MACE-MPA-0+D3(BJ) (machine-learned potential) run on BiSbTe₂O₇ (C2) (remark: doubtful: the cell and its end members may not have kept one structure) finished: enthalpy of mixing ΔH_mix from the C2/m end members Bi₂Te₂O₇ and Sb₂Te₂O₇ = -4.309 meV/atom